Compound & Symmetry & Method & Remark & Formation energy per atom [eV atom⁻¹] \\
\hline
thallium cadmium mercury selenide (Tl4CdHgSe4) & P2/m & GGA-PBEsol & - & -0.2 \\
silver bismuth sulfide (AgBiS) & P1 & TM & doubtful: it includes the strain energy of another functional's geometry & 0.0 \\
tin molybdenum sulfide (SnMo2S8) & C2/m & r2SCAN-L & doubtful: it includes the strain energy of another functional's geometry & -0.3 \\
calcium zinc bismuth antimonide (CaZnBiSb) & I4/mmm & r²SCAN & - & -0.5 \\
copper mercury gallium telluride (CuHg2GaTe4) & I-42m & GGA-PBEsol & - & -0.2 \\
intermetallic Fe4Pt3Pd & Pmmm & HSE & - & -0.5 \\
intermetallic Fe14CoGa & Cmmm & PET-OMat-S (machine-learned potential) & - & 0.0 \\
Nb2SiSe2 & R-3m & rev-vdW-DF2 & - & -0.6 \\
Nb2MoAs6 & C222 & GGA-PBEsol & - & -0.2 \\
Cd2GaBiO6 & R3 & HSE & - & -1.2 \\
potassium tin hafnium selenide (K2SnHfSe4) & P-1 & DFT-LDA & doubtful: it includes the strain energy of another functional's geometry & -1.1 \\
platinum nickel silicide (Pt2NiSi2) & P3m1 & PET-OMat-S (machine-learned potential) & - & -0.3 \\
intermetallic LaPtPdAl2 & P4/nmm & MS-PBEl & - & -1.1 \\
anti-Ruddlesden–Popper Ca4As2O & I4/mmm & WC & doubtful: it includes the strain energy of another functional's geometry & -1.8 \\
NaInSb & P1 & GGA-PBEsol & - & -0.2 \\
YPt2NiGa4 & R-3m & SevenNet-l3i5 (machine-learned potential) & - & -0.7 \\
Sc2STe2 & R-3m & TM & doubtful: it includes the strain energy of another functional's geometry & -1.4 \\
C9H8BrNO & P-1 & r2SCAN+D3(BJ) & doubtful: it includes the strain energy of another functional's geometry & -0.1 \\
intermetallic Mo3Ru4Ti & I4/mmm & HSE & - & -0.1 \\
PbCdSn2SeS3 & Cm & r²SCAN & doubtful: it includes the strain energy of another functional's geometry & -0.5 \\
C4H20Al4Cl2P2O6 & P-1 & DFT-LDA & doubtful: it includes the strain energy of another functional's geometry & -0.9 \\
calcium hafnium sulfide (Ca3Hf2S7) & I4/mmm & BLYP & doubtful: it includes the strain energy of another functional's geometry & -1.8 \\
intermetallic Hf4CoGa & P4/mcc & GGA-PBEsol & - & -0.4 \\
strontium niobium nitride (Sr3NbN3) & Cmcm & vdW-DF-cx & - & -1.3 \\
KInS2 & Pna21 & PET-OMat-S (machine-learned potential) & - & -0.9 \\
ordered W0.75Mo0.25O3 & Pmmm & WC & - & -2.1 \\
chromium manganese telluride (CrMn3Te8) & R-3m & rev-vdW-DF2 & - & -0.2 \\
intermetallic VCr2 & P2_1/m & r²SCAN & - & 0.1 \\
ordered Sn0.6Si0.4 & Imma & SevenNet-0 (machine-learned potential) & - & 0.2 \\
tetragonal Ca3Mn2O7 & - & r2SCAN+rVV10 & not the ground state; doubtful: it includes the strain energy of another functional's geometry & -2.8 \\
intermetallic TaW6 & C2/m & DFT-LDA & doubtful: it includes the strain energy of another functional's geometry & 0.0 \\
magnesium titanium telluride (MgTiTe2) & P6_3/mmc & GGA-PBEsol & - & -0.7 \\